First-principles data

LAK ΔSCF on r2SCAN geometries predicts that an In atom (with a share of the trapped electrons; neighbours O at 2.11, 2.25 and 2.32 Å; nearest metal Ga at 3.12 Å; 3.23 Å from the defect) at interstitial H (charge -1; as a hydroxyl; nearest metals Ga at 2.3 Å, Ga at 2.4 Å, Ga at 3.0 Å, Ga at 3.0 Å and Ga at 3.1 Å) in reduced-density amorphous InGaZnO4 (ρ = 5.53 g cm⁻³) (remark: not checked against measurements; a learned potential made the glass; metals trap two of the electrons, and in HSE06 such forms are almost never as stable as charge +1; includes a lasting rearrangement of the glass; without the cell's charged background, about 0.2 eV higher per unit of positive charge) has a core-level In 3d binding-energy shift (relative to its element's mean in the defect-free film) of -0.36 eV.

transition-state theory on optB88-vdW//r2SCAN+rVV10 gives the reaction Ru(chd)(CO)2* + H2 → RuH(CO)2(chd·H)* (and then RuC8H10O2 leaves to the gas) on methylated amorphous SiO2 (a model of SiOCH), with 2.8 Si-CH3 and 1.4 OH per nm², carrying the product of Ru(chd)(CO)3 → Ru(chd)(CO)2* + CO (1.45 nm² slab cell, gas phase at 10 Pa) (remark: not checked against measurements; one patch of a glass that a learned potential made; the slab may have a lower form) a log10 of the rate constant of the reaction from the adsorbed state in s⁻¹ (250 °C) of 5.1.